First-principles data

formula; space group; case; functional; result
Hf2TaNbC4; Imm2; -; PET-OMAD-S (machine-learned potential); formation energy -0.87 eV/atom
GaInAsSb; P3m1; -; PBEsol; formation energy -0.16 eV/atom
GeTa3C3Sn; R3m; -; PBEsol; density of states within about 0.2 eV of the Fermi level 0.518 states/eV per atom
Ba5Co2BiO10; Cm; -; r²SCAN; computed gap between filled and empty bands at the mesh's k-points, which can be wider than the band gap (0 if under 0.1 eV) 0.16 eV
ZrTa2TiSi4; Pmm2; uniaxial [010] strain of -1.5%; MACE-MPA-0 (machine-learned potential); "energy relative to the unstrained cell 1.331 meV/atom; uniaxial stress, positive in tension -1.662 GPa"
GaS; R-3m; -3% uniaxial strain along [1-100]; PBE+D3(BJ); "energy relative to the unstrained cell 6.287 meV/atom; uniaxial stress, positive in tension -2.954 GPa"
ordered Zn0.8Hg0.2S; I-4m2; -; MACE-MPA-0 (machine-learned potential); formation energy -0.67 eV/atom
ordered Cd0.5Mg0.5Te; P-4m2; -; PET-OMAD-S (machine-learned potential); volume 33.8 Å³/atom